Calculated properties

Formula & Space group & Case & Functional & Remark & Result \\
\hline
Ba$_3$Au$_2$Zn$_2$P$_4$ & #164 & $\mathrm{Ga_{Zn}}$, 1 in 8 & optPBE-vdW & - & D(E) averaged from about 0.4 eV below to about 0.4 eV above E$_F$ 0.229 states/eV per atom \\
CsRu2P2 & I4/mmm & - & optB88-vdW & - & D(E) averaged from about 0.4 eV below to about 0.4 eV above E$_F$ 0.492 states/eV per atom \\
V2CS & R-3m & neutral C vacancy, 28-atom cell & r2SCAN meta-GGA & - & D(E) averaged from about 0.4 eV below to about 0.4 eV above E$_F$ 0.601 states/eV per atom \\
YRu$_6$As$_4$ & #187 & $\mathrm{Y_{i}}^{0}$, 33-atom cell & r2SCAN meta-GGA & doubtful: the average over energy may be far from the value at the Fermi level itself, and can even change the other way & D(E) averaged from about 0.4 eV below to about 0.4 eV above E$_F$ 0.457 states/eV per atom \\
SrTi$_4$O$_8$ & #166 & - & r2SCAN meta-GGA & - & D(E) averaged from about 0.4 eV below to about 0.4 eV above E$_F$ 0.587 states/eV per atom \\
La$_2$RhSi$_3$ & #191 & $\mathrm{V_{Rh}}^{0}$, 24-atom cell & DFT (PBEsol) & - & D(E) averaged from about 0.4 eV below to about 0.4 eV above E$_F$ 0.484 states/eV per atom \\
SrLa3Zn2 & P4/mmm & Al substituting for Zn, 1 in 8 & HSEsol & - & D(E) averaged from about 0.4 eV below to about 0.4 eV above E$_F$ 0.869 states/eV per atom \\
L12 TiPt$_3$ & - & - & MS-B86bl & - & D(E) averaged from about 0.4 eV below to about 0.4 eV above E$_F$ 0.628 states/eV per atom \\
Ti2CrCN2 & I4mm & neutral Cr vacancy, 30-atom cell & DFT (PBEsol) & not the ground state & D(E) averaged from about 0.4 eV below to about 0.4 eV above E$_F$ 0.356 states/eV per atom; spin polarisation of the electronic states near the Fermi level 22.65 %; total spin moment per cell 8.398 μB; maximum site-projected spin moment 1.807 μB \\
BaSr$_2$Cu & #160 & $\mathrm{Ca_{Sr}}$ (site 2 of 2), 1 in 14 & r2SCAN+SOC & - & D(E) averaged from about 0.4 eV below to about 0.4 eV above E$_F$ 0.996 states/eV per atom \\
ZrTiTa$_2$Si$_8$ & #38 & $\mathrm{Zr_{Ta}}^{0}$, 36-atom cell & HSE12 & - & D(E) averaged from about 0.4 eV below to about 0.4 eV above E$_F$ 0.302 states/eV per atom \\
HfZrV$_2$Se$_8$ & #12 & - & r2SCAN meta-GGA & - & D(E) averaged from about 0.4 eV below to about 0.4 eV above E$_F$ 0.421 states/eV per atom; maximum site-projected spin moment 1.458 μB \\
Ta$_2$CrFe$_3$ & #166 & - & DFT (PBEsol) & - & D(E) averaged from about 0.4 eV below to about 0.4 eV above E$_F$ 1.283 states/eV per atom; spin polarisation of the electronic states near the Fermi level -10.74 %; maximum site-projected spin moment 0.563 μB \\
Hf3Ta4C7 & P1 & neutral C vacancy (site 1 of 7), 42-atom cell & r2SCAN meta-GGA & - & D(E) averaged from about 0.4 eV below to about 0.4 eV above E$_F$ 0.229 states/eV per atom \\
MgPd$_2$Ga & #225 & $\mathrm{V_{Ga}}^{0}$, 32-atom cell & HSE06 hybrid DFT & - & D(E) averaged from about 0.4 eV below to about 0.4 eV above E$_F$ 0.332 states/eV per atom \\
Y2Sc4AsS5 & P1 & - & vdW-DF2 & - & D(E) averaged from about 0.4 eV below to about 0.4 eV above E$_F$ 0.525 states/eV per atom \\
V$_3$Pt$_4$Ni & #47 & $\mathrm{v_{Pt}}^{0}$ (next to 4 Ni, 4 Pt and 4 V), 32-atom cell & DFT (PBEsol) & - & D(E) averaged from about 0.4 eV below to about 0.4 eV above E$_F$ 1.071 states/eV per atom \\
Zr$_6$FeAs$_2$ & #157 & $\mathrm{Si_{As}}$, 1 in 6 & r2SCAN+rVV10 & - & D(E) averaged from about 0.4 eV below to about 0.4 eV above E$_F$ 0.884 states/eV per atom \\
Sr2CoPdN & P4/mmm & K substituting for Sr, 1 in 12 & HSE06 hybrid DFT & - & D(E) averaged from about 0.4 eV below to about 0.4 eV above E$_F$ 0.295 states/eV per atom \\
Nb$_{12}$MoAl$_3$ & #47 & $\mathrm{V_{Al}}^{0}$ (site 1 of 2), 32-atom cell & HSE06 hybrid DFT & - & D(E) averaged from about 0.4 eV below to about 0.4 eV above E$_F$ 0.815 states/eV per atom \\
Ta$_3$WO$_6$ & #146 & $\mathrm{Nb_{Ta}}$ (site 3 of 3), 1 in 12 & r2SCAN meta-GGA & doubtful: the cells may differ in a second way, such as a distortion that only some of them made, so their differences needn't come from the stated change & D(E) averaged from about 0.4 eV below to about 0.4 eV above E$_F$ 0.276 states/eV per atom \\
Ti$_2$CSi MAX phase & - & - & SCAN & - & D(E) averaged from about 0.4 eV below to about 0.4 eV above E$_F$ 0.374 states/eV per atom \\
Pt4Au5 & I4/mmm & neutral H interstitial, 27-atom cell & HSE03 & - & D(E) averaged from about 0.4 eV below to about 0.4 eV above E$_F$ 0.504 states/eV per atom \\
Ta3B2 & P4/mbm & Zn substituting for Ta (6-fold site), 1 in 18 & DFT (PBEsol) & - & D(E) averaged from about 0.4 eV below to about 0.4 eV above E$_F$ 0.327 states/eV per atom \\
CuIn$_5$ & #140 & - & r2SCAN meta-GGA & - & D(E) averaged from about 0.4 eV below to about 0.4 eV above E$_F$ 0.357 states/eV per atom \\
Ba2BiAs5 & Cm & - & GAM & - & D(E) averaged from about 0.4 eV below to about 0.4 eV above E$_F$ 0.159 states/eV per atom \\
Ti$_3$V$_2$CN$_4$ & #107 & $\mathrm{v_{V}}^{0}$ (next to 6 N), 50-atom cell & optB88-vdW & - & D(E) averaged from about 0.4 eV below to about 0.4 eV above E$_F$ 0.488 states/eV per atom \\
BaMg$_2$Zn$_2$Ge$_2$ & #166 & $\mathrm{Si_{Ge}}$, 1 in 8 & HSE06 hybrid DFT & doubtful & D(E) averaged from about 0.4 eV below to about 0.4 eV above E$_F$ 0.199 states/eV per atom \\
Pt$_5$Ag$_3$ & #12 & - & rev-vdW-DF2 & - & D(E) averaged from about 0.4 eV below to about 0.4 eV above E$_F$ 0.942 states/eV per atom \\
Mg2Ag2In & P4/mbm & Sn substituting for In, 1 in 6 & HSE06 hybrid DFT & doubtful & D(E) averaged from about 0.4 eV below to about 0.4 eV above E$_F$ 0.236 states/eV per atom \\
Hf$_4$MoC$_3$N$_2$ & #166 & $\mathrm{O_{N}}$, 1 in 6 & r2SCAN meta-GGA & - & D(E) averaged from about 0.4 eV below to about 0.4 eV above E$_F$ 0.250 states/eV per atom \\
CaY$_2$Al$_9$ & #166 & $\mathrm{W_{Ca}}$, 1 in 4 & HSE06 hybrid DFT & - & D(E) averaged from about 0.4 eV below to about 0.4 eV above E$_F$ 0.390 states/eV per atom \\